Calculated properties

CaF2 in P42/mnm
functional: DFT-HSE06
calculated smallest direct band-gap energy Eg,dir: 8.98 eV
experimental value: CaF2 (fluorite, Fm-3m): smallest direct gap = 11.7 eV (single crystal, Γ15-Γ1 interband transition, above exciton peak, reflection spectra)

MgInF₃ in Pm-3m
functional: DFT-HSE06
calculated smallest direct band-gap energy Eg,dir: 4.03 eV

Ba₃Sb₂O₈ in R-3m
functional: DFT-HSE06
calculated smallest direct band-gap energy Eg,dir: 4.64 eV
calculated band-gap energy (incl. SOC): 4.62 eV

Li₂AlF₅ in Cmcm
functional: DFT-HSE06
calculated smallest direct band-gap energy Eg,dir: 10.03 eV

K₂OsO₃ in Immm
functional: DFT-HSE06
calculated smallest direct band-gap energy Eg,dir: 1.58 eV

AgVMoTeO₈ in P2/c
functional: DFT-HSE06
calculated smallest direct band-gap energy Eg,dir: 3.14 eV

Cd₂RuCl₆ in R-3
functional: DFT-HSE06
calculated smallest direct band-gap energy Eg,dir: 3.33 eV

CaBr₂ in Pa-3
functional: DFT-HSE06
calculated smallest direct band-gap energy Eg,dir: 5.60 eV

GaF3 in Cmcm
functional: DFT-HSE06
calculated smallest direct band-gap energy Eg,dir: 7.73 eV
experimental value: GaF3 (rhombohedral, R-3c): band gap = 9.6 eV

pyrochlore Y₂Hf₂O₇ in Fd-3m
functional: DFT-HSE06
calculated smallest direct band-gap energy Eg,dir: 4.80 eV
density: 7.53 g cm⁻³
energy above the convex hull of competing phases: 38 meV per atom

Mg₂Au₃NbO₆ in C2/m
functional: DFT-HSE06
calculated smallest direct band-gap energy Eg,dir: 1.72 eV
calculated band-gap energy (incl. SOC): 1.43 eV
density: 8.89 g cm⁻³
energy above the convex hull of competing phases: 54 meV per atom

InGa2Te3 in C2/m
functional: DFT-HSE06
calculated smallest direct band-gap energy Eg,dir: 1.74 eV

RbB4CN3 in Cmcm
functional: DFT-HSE06
calculated smallest direct band-gap energy Eg,dir: 2.28 eV
calculated band-gap energy (incl. SOC): 2.28 eV

Cs₂HgSnS₄ in P2/c
functional: DFT-HSE06
calculated smallest direct band-gap energy Eg,dir: 3.10 eV

HfSn₃O₈ in P2/c
functional: DFT-HSE06
calculated smallest direct band-gap energy Eg,dir: 3.94 eV
calculated band-gap energy (incl. SOC): 3.89 eV

AsI₃ in P-3
functional: r²SCAN+rVV10
calculated smallest direct band-gap energy Eg,dir: 2.25 eV